Calculated properties

PbCl2 (lead chloride), isolated sheet, constrained to the PbBr2 lattice; r²SCAN; electron affinity (EA): 4.2 eV
Mg2Mn3AlS8 (magnesium manganese aluminum sulfide) (R-3m), constrained to the Mg2Mn3AlSe8 lattice; vdW-DF-cx; density of states within about 0.4 eV of the Fermi energy: 0.376 states/eV per atom; spin polarisation in the vicinity of the Fermi level: 93.89 %; maximum site-projected spin moment: 3.861 μ_B
defect chalcopyrite CdAl2Te4; PBE; calculated VBM–CBM gap: 1.6 eV
SnO (tin oxide), isolated sheet; r²SCAN; electron affinity (EA): 2.3 eV